DFT results

r2SCAN molecular dynamics predicts that one impact of a neutral 8 eV He atom on bare W(100) surface (incident along the normal, on a line that passes 1.27 Å from W at the top and 1.01 Å from W 1.5 Å below the top, slab at 0 K, depths below the host's highest atom, negative above it) (remark: one trajectory, not a mean) has a lattice kinetic energy of the slab at time 19.6 fs of 0.10 eV, a lattice kinetic energy of the slab at time 24.9 fs of 0.20 eV, a lattice kinetic energy of the slab at time 34.2 fs of 0.33 eV, a lattice kinetic energy of the slab at time 41.9 fs of 0.31 eV, a lattice kinetic energy of the slab at time 49 fs of 0.26 eV and a lattice kinetic energy of the slab at time 55.8 fs of 0.20 eV. DFT (r2SCAN) predicts that interstitially incorporated Re in amorphous Ta36Si14N50 (relaxed from the largest voids, mean over sites) (remark: this method missed its lab check; a learned potential made the glass; the electronic state varies in some hops; the glass settled further at some sites; single hops understate the barrier to diffusion) has a single-hop diffusion barrier, easiest hop of 1.70 eV and an E_sol(TS) of the lowest-barrier hop, ref. bulk Re of 2.65 eV. DFT (r2SCAN) predicts that ScNiGe (Pnma) (r2SCAN structure, axes b < a < c) has a mean Fermi velocity vF of 4.31 ×10⁵ m/s. LAK + defect scattering theory gives off-center substitutional Cl at the Al site in ScAl (No. 221) (remark: not checked against measurements) a dρ_0/dc (c → 0) of 21.2 μΩ cm per at.%. transition-state theory on r2SCAN+rVV10 predicts that the reaction O-[C4H12NSi]* + HfCp2Cl2 → O-Hf(C5H5)2Cl* + [C4H12NSi]Cl (HfCp2Cl2 = dichlorobis(cyclopentadienyl)hafnium) at a full inhibitor layer of bis(dimethylamino)dimethylsilane (bound by SiMe2(NMe2)2 + H* → SiC4H12N* + C2H7N; 1.7 per nm²), less one molecule per cell, on non-crystalline HfO2 with 6.7 surface OH groups per square nanometer (1.19 nm² cell, gas at 10 Pa) (remark: not checked against measurements; an unconfirmed saddle; one patch of a glass that a learned potential made; with estimated vibrations) has a log10 of the net turnover frequency in s⁻¹ at 150 °C, neglecting competing reactions of -16.6, a log10 of the net turnover frequency in s⁻¹ at 250 °C, neglecting competing reactions of -12.8 and a log10 of the net turnover frequency in s⁻¹ at 350 °C, neglecting competing reactions of -10.8. HSE06-D3(BJ)//r2SCAN+rVV10 with a CCSD(T) cluster correction predicts that the reaction F* + H* → HF(g) (recombinative desorption) at two bonded surface atoms (Si-F and Si-H) on H-covered Si(110) surface, apart from the reacting sites (1.25 nm² cell) (remark: not checked against measurements) has an energy of reaction to the separated products of 3.19 eV, a reaction energy to the adsorbed products, before desorption of 3.03 eV and a desorption energy of the gaseous product of 0.16 eV. DFT (r2SCAN) gives an In atom (bonded to 6 O; 2.90 Å from the defect) at interstitial H (charge -1; as a hydroxyl; nearest metals Zn at 2.4 Å, Ga at 2.7 Å, In at 2.8 Å, In at 2.9 Å and Zn at 3.3 Å) in amorphous InGaZnO4 (a-InGaZnO4) (remark: such values missed their lab check, which had only other elements; a learned potential made the glass; metals trap two of the electrons, and in HSE06 such forms are almost never as stable as charge +1; includes a lasting rearrangement of the glass) a quadrupole coupling constant C_Q of ¹¹⁵In of 219 MHz and an electric field gradient asymmetry parameter of 0.67. DFT (r2SCAN) predicts that an O atom (neighbours Zn at 1.90 Å (which has 3 O), Zn at 1.97 Å (4 O), Zn at 2.01 Å (4 O), Zn at 2.04 Å (3 O); 2.48 Å from the defect) at an O vacancy (charge +1; the missing O was bonded to 4 Zn; nearest metals Zn at 1.7 Å, Zn at 1.7 Å, Zn at 2.2 Å, Zn at 3.2 Å and Zn at 3.3 Å) in amorphous Ga-Zn oxide (Ga:Zn = 1:2) (remark: not checked against measurements; a learned potential made the glass; the structure isn't a minimum in HSE06; this form is never the stable one in HSE06) has a contact hyperfine parameter for O-17 of -37.4 MHz, a principal ¹⁷O hyperfine coupling constant of smallest magnitude of -27.2 MHz, a principal value of A(¹⁷O) with the second-largest magnitude of -27.3 MHz and a principal value of A(¹⁷O) with the largest magnitude of -57.8 MHz. RPBE-D3//r2SCAN+rVV10 gives ClF3 precursor or reactant on a fluorinated α-Al2O3(0001) surface with 15.3 bridging fluorine atoms per nm² (coverage 0.73 per nm², intact) (remark: not checked against measurements) an electronic adsorption energy ΔE_ads, exothermic negative of -0.17 eV. rev-vdW-DF2 gives Ni(CH2CCH2)Cp adsorbed on Ni-terminated δ-Ni2Si(100) (axes b < a < c) an adsorbate net charge from Bader charge analysis of -0.82 e, a work function change upon adsorption at one adsorbate per 1.05 nm² of -0.78 eV and a largest harmonic frequency of the adsorbed species of 3090 cm-1. DFT (r2SCAN) predicts that the Σ5 (310)[001] symmetric tilt grain boundary in bcc Ta (remark: may depend on the cell's size) has a maximum interstitial hole radius (hole center to nearest nucleus) of 2.14 Å. transition-state theory on r2SCAN+rVV10 gives the reaction O-H* + HfCl4 → O-HfCl3* + HCl at a full inhibitor layer of butylphosphonic acid (bound by BuPO3H2 + OH* → PC4H10O3* + H2O; 3.4 per nm²), less one molecule per cell, on amorphous SiO2 with 4.1 OH per nm² (1.45 nm² cell, gas at 10 Pa) (remark: not checked against measurements; one patch of a glass that a learned potential made; the slab has a lower form; with estimated vibrations) a log10 of the net turnover frequency in s⁻¹ at 150 °C, neglecting competing reactions of -2.2, a log10 of the net turnover frequency in s⁻¹ at 250 °C, neglecting competing reactions of 0.7 and a log10 of the net turnover frequency in s⁻¹ at 350 °C, neglecting competing reactions of 2.7. DFT (r2SCAN) gives O migration by the interstitial mechanism in Os (P63/mmc) (at the highest saddle for diffusion in three dimensions, O next to 4 Os) a shortest oxygen-osmium distance of 1.88 Å, a separation of the oxygen atom from the closest ideal O-neighboring osmium lattice site of 1.56 Å and an O hop length of 1.59 Å. PBEsol on r2SCAN geometries gives Rh_Nb at the unstable stacking fault along the 1/2[1-11] slip path on (110) in niobium metal (No. 229) (remark: not checked against measurements) a segregation energy at the site closest to the fault plane (negative = bound) of 0.270 eV and an E_seg at the most stable site near the fault, negative for binding of 0.041 eV. r2SCAN-D4/SMD//B3LYP-D4 predicts that In-O bond breaking by OH⁻(aq) in In2O3 modeled as an InF2(H2O)-OIn(OH)2(H2O) cluster (3 further explicit waters, etchant at 1 mol/L, hydrolysis) (remark: this method missed its lab check; the metal has fewer neighbors than in many solids, so may react far more easily than its film; the metal may hold too few waters; ωB97M-V's barriers on metals are below measured ones; forms with a further bridge, which can be much lower, were left out) has an activation free energy at 25 °C (largest rise from the reactants or any earlier minimum) of 39.4 kJ mol⁻¹ and a log₁₀(k_TST/s⁻¹) per bond (25 °C, [etchant] = 1 M) of 5.9. DFT (r2SCAN) gives (111) cleavage through a layer of interstitial H in copper (No. 225) (4.52 H per nm² or 1 per 4 primitive cells of the plane, neutral cell, cut between atomic planes 2.06 Å apart) an E_seg per H atom (bulk → relaxed cleavage surface, negative values weaken cohesion) of -0.79 eV and a relaxed (W_sep − W_sep,pure)/W_sep,pure of -18.3 %.